Task: estimate the r²SCAN+SOC result for the point defect Zn_{Mg} in Sr2Mg2SiGe in P4mm (1 in 8) (remark: doubtful: it includes the strain energy of another functional's geometry).
Answer: substitutional energy 0.4 eV

Q: What does DFT-r2SCAN give for the (100) surface of BeZnSn2As4 in I-42m (5.8 Å film)?
A: The surface energy γ is 0.9 J/m2.

Q: What does r²SCAN+D3(BJ) give for the point defect H_{i}^{0} in HfTaTi2Se8 in Cm (36-atom cell)?
A: The maximum host-atom displacement is 0.184 angstrom.

Q: What does PET-OMAD-S (machine-learned potential) give for Na2LiCa6N3Se3 in C2/m?
A: The transverse wave speed c_T in a polycrystalline solid is 3.054 km s⁻¹ and the elastic Debye temperature θ_D is 376.7 K.

Q: What does DFT-PBEsol give for a (100) slab of Al5P2As3 in C2 (4.4 Å film)?
A: The surface energy γ is 1.5 J/m2.

Q: What does rVV10 give for Hf2NbMn3 in P4/mmm?
A: The density of states within about 0.4 eV of the Fermi energy is 0.960 states/eV per atom, the electron spin polarization in an energy window around E_F is -32.78 % and the largest local magnetic moment (spin contribution) is 1.376 μB.

Task: estimate the DFT-HSE06 result for a (100) slab of Cd2SnGeP4 in I-4 (5.8 Å film).
Answer: calculated energy gap 1.5 eV

Task: estimate the EAM (force field) result for ZrAuCu2Ni2 in Imm2.
Answer: transverse wave speed c_T in a polycrystalline solid 2.232 km s⁻¹ and elastic Debye temperature θ_D 313.0 K

Q: What does DFT-HSE06 give for LiAuH2 in R-3m?
A: The V/N is 11 Å³/atom.

Task: estimate the PET-MAD-S 1.6 (machine-learned potential) result for a (100) slab of TiNbSb in I4mm (8.8 Å film).
Answer: surface energy γ 1.9 J/m2

Q: What does PET-OMat-S (machine-learned potential) give for a (100) slab of RhNi in I41/amd (7.2 Å film)?
A: The surface energy γ is 2.3 J/m2.

Q: What does rVV10 give for the point defect Hg_{In} in Bi2Te3-type indium(III) telluride (1 in 14)?
A: The density of states within about 0.4 eV of the Fermi energy is 0.442 states/eV per atom.

Q: What does DFT-HSE06 give for the (001) surface of ZnSb2 in P21/c (4.3 Å film)?
A: The calculated energy gap is 0.8 eV.

Q: What does DFT-r2SCAN give for HfCrP in Pnma?
A: The net spin moment is 0.5 μB per atom.

Q: What does r²SCAN+rVV10 give for the point defect I_{S} (next to 3 Nb) in NbMoS2Se2 in Imm2 (12.5% I)?
A: The density of states within about 0.4 eV of the Fermi energy is 0.275 states/eV per atom.

Task: estimate the HSE06+D3 result for a freestanding sheet of Hf2S3Se in Pm (4 layers).
Answer: calculated minimum vertical band gap 1.663 eV

Task: estimate the DFT-r2SCAN result for Ca6La3Al2GaN3 in C2/m.
Answer: ΔE_f -0.8 eV per atom

Task: estimate the DFT-HSE06 result for a (110) slab of A15 tungsten (8.0 Å film).
Answer: density of states within about 0.2 eV of the Fermi energy 0.779 states/eV per atom

Task: estimate the MACE-MPA-0 (machine-learned potential) result for the point defect Si_{P} (site 2 of 3) in In5GaP6 in P1 (1 in 18).
Answer: substitutional energy 1.1 eV

Q: What does DFT-PBEsol give for the (100) surface of FeIrPt6 in I4/mmm (5.8 Å film)?
A: The surface energy γ is 2.5 J/m2.

Q: What does DFT-HSE06 give for the (10-10) surface of NaSrBi in P-62m (14.4 Å film)?
A: The ionization energy is 3.2 eV.

Q: What does DFT-r2SCAN give for Co3Ni3Cu10 in Cmmm?
A: The electron spin polarization in an energy window around E_F is -55.91 %, the largest local magnetic moment (spin contribution) is 1.941 μB and the ΔE_mix vs. Fmmm Ni3Cu5 and Fmmm Co3Cu5 is 11.06 meV per atom.

Task: estimate the WC result for the (110) surface of Ti2Ni3Si4 in Cmce (9.4 Å film).
Answer: WF 4.5 eV

Task: estimate the AM05 result for the (110) surface of BaCrO4 in I41/amd (5.6 Å film).
Answer: ionization energy 6.4 eV

Task: estimate the DFT (LDA) result for the point defect v_{Mg}^{0} (site 3 of 3) in Mg6VFeO8 in P4/mmm (32-atom cell, from the pure elements) (remark: doubtful: it includes the strain energy of another functional's geometry).
Answer: E_form 2.8 eV

Task: estimate the MACE-MPA-0 (machine-learned potential) result for the point defect Ga_{Sb} (site 3 of 3) in La4Ni3Sb8 in Fmm2 (1 in 16).
Answer: substitutional energy 0.6 eV

Q: What does DFT-HSE06 give for NbV6Mo2 in C2/m (remark: doubtful: it includes the strain energy of another functional's geometry)?
A: The ΔE_f is -0.1 eV per atom.

Task: estimate the DFT-r2SCAN result for the (110) surface of zinc-blende InP in F-43m (18.7 Å film).
Answer: CBM depth below vacuum 4.1 eV
When it is measured, the electron affinity is 4.38 eV (single crystal, (110) face, photoelectric threshold minus gap).

Q: What does DFT-r2SCAN give for a (101) slab of Ta2VMo3 in P4/mmm (11.9 Å film)?
A: The surface energy γ is 3.3 J/m2.

Q: What does HISS give for SrCa5Se6 in C2/m (remark: doubtful)?
A: The CBM effective mass is 0.37 m_e.

Q: What does DFT-HSE06 give for the point defect V_{Cd}^{0} (site 1 of 6) in Cd2SeTe in Pmm2 (24-atom cell, from the pure elements) (remark: doubtful: it includes the strain energy of another functional's geometry)?
A: The E_form is 4.2 eV.

Task: estimate the DFT-PBEsol result for Sr3Sc2O5Te in P4/mmm.
Answer: elastic stiffness constant C13 46.34 GPa, elastic stiffness constant C33 110.4 GPa, elastic stiffness constant C44 40.96 GPa and ν_VRH 0.272